DFT results

We ran PBEsol on HSE06 geometries on the Zn_Al–Ge_Al complex in wurtzite aluminum nitride (charge +1, spin 1/2, about C1 symmetry, nucleus: Al with 4 N at 1.87 to 1.90 Å, 1.9 Å from the atom with the most spin, the higher in isotropic coupling's size of 2 such) (remark: the isotropic part lacks core polarization) and found that its ²⁷Al isotropic hyperfine coupling constant is -15.6 MHz and its b(²⁷Al) = (A_∥ − A_iso)/2 is 0.55 MHz.

We ran r²SCAN on HSE06 geometries on the La_Al–Hf_Al complex in α-alumina (charge +2, spin 1/2, about C1 symmetry, nucleus: Al with 6 O at 1.77 to 2.23 Å, 2.23 Å from the atom with the most spin) (remark: the isotropic part lacks core polarization) and found that its ²⁷Al isotropic hyperfine coupling constant is -15.4 MHz and its b(²⁷Al) = (A_∥ − A_iso)/2 is 0.35 MHz.